Calculated properties

[r2SCAN meta-GGA] Be4Ti5Zn (P4/mmm, tetragonal): V/N = 13 Å³ per atom